Cd8S7O (P3m1)
functional: GGA-PBEsol
energy of formation: -0.65 eV/atom

Fr2CuAgTiSe4 (C222, orthorhombic)
functional: HISS+SOC
lowest optical phonon at the zone centre (negative if imaginary): 17.18 cm⁻¹